hexagonal Ti₆ZnSb (space group P-6m2), (0001) surface plane by r²SCAN => E_surf 1.62 J m⁻²